{"compound": "tetragonal Bi2 O1 Sc4 (100)", "space_group": "I4/mmm", "system": "film 8.6 angstroms in thickness", "method": "GGA-PBEsol", "E_vac − E_F [eV]": 3.5}
{"compound": "nickel disulfide", "system": "slab model of the (100) surface, approx. thickness 9 Å, O instead of the outermost S", "method": "HSE", "E_vac − E_F [eV]": 5.6}